Simulation summary

## NiGeO<sub>3</sub> [C2/c, #15], (110) surface plane
r2SCAN+U results
ionization potential: 7.0 eV

## LiBaAgSiTe<sub>4</sub> [I-4, #82], (100) surface plane
r2SCAN+rVV10 results
ionization potential: 5.3 eV

## Sr<sub>6</sub>CoAl<sub>2</sub>Ta<sub>3</sub>O<sub>18</sub> [Immm, #71], (011) surface plane, no spin
r2SCAN+rVV10 results
ionization potential: 5.1 eV

## KTeO3 [I4], (100) surface
DFT (r2SCAN) results
ionization potential: 6.0 eV

## Cd3ZnS4 [I-42m], (102) surface
DFT (r2SCAN) results
ionization potential: 6.3 eV

## Rb<sub>2</sub>CdZn<sub>2</sub>GeTe<sub>6</sub> [C2/c, #15], (001) surface plane
DFT (r2SCAN) results
ionization potential: 4.5 eV

## monoclinic tungstia [P2<sub>1</sub>/c, #14], (100) surface plane
DFT (r2SCAN) results
ionization potential: 8.2 eV

## PdPt<sub>4</sub>S<sub>5</sub> [P4<sub>2</sub>/mmc, #131], (105) surface plane
DFT (r2SCAN) results
ionization potential: 5.6 eV

## MgAgSb [I-4c2], (001) surface
DFT (r2SCAN) results
ionization potential: 4.4 eV

## MgBe<sub>3</sub>Te<sub>4</sub> [I-42m, #121], (102) surface plane
DFT (r2SCAN) results
ionization potential: 5.6 eV

## MoB<sub>2</sub>S<sub>4</sub> [P-3m1, #164], (0001) surface plane
r2SCAN+rVV10 results
ionization potential: 5.5 eV

## Cd2In6Sn2AsP9 [C2], (50-1) surface
r2SCAN+rVV10 results
ionization potential: 5.0 eV

## MgBeS<sub>2</sub> [I-42d, #122], (102) surface plane
DFT (r2SCAN) results
ionization potential: 6.7 eV

## Sr<sub>4</sub>Bi<sub>2</sub>O [I4/mmm, #139], (001) surface plane
DFT (r2SCAN) results
ionization potential: 3.4 eV

## InSbSe<sub>3</sub> [Pnma, #62], (001) surface plane
r2SCAN+rVV10 results
ionization potential: 5.8 eV

## NaNbO<sub>2</sub>F<sub>2</sub> [P2<sub>1</sub>, #4], (100) surface plane
DFT (r2SCAN) results
ionization potential: 5.8 eV

## chromium orthoniobate [Pbcn, #60], (001) surface plane
r2SCAN+U results
ionization potential: 7.0 eV

## Sn<sub>3</sub>SeS<sub>2</sub> [Pnma, #62], (100) surface plane
r2SCAN+rVV10 results
ionization potential: 4.6 eV

## NaLaCd<sub>2</sub>Te<sub>2</sub>S<sub>2</sub> [R-3m, #166], (0001) surface plane
r2SCAN+rVV10 results
ionization potential: 3.4 eV

## KAcS<sub>2</sub> [Fd-3m, #227], (100) surface plane
r2SCAN+rVV10 results
ionization potential: 4.8 eV

## CaMgTe2 [P-3m1], (10-12) surface
r2SCAN+rVV10 results
ionization potential: 4.7 eV

## TlAlGeSiO<sub>6</sub> [I4<sub>1</sub>/a, #88], (101) surface plane
DFT (r2SCAN) results
ionization potential: 6.4 eV

## Mg<sub>3</sub>H<sub>4</sub>O [Cmcm, #63], (010) surface plane
r2SCAN+rVV10 results
ionization potential: 6.0 eV

## double perovskite lanthanum nickel manganese oxide [P2<sub>1</sub>/c, #14], (112) surface plane
r2SCAN+U results
ionization potential: 5.9 eV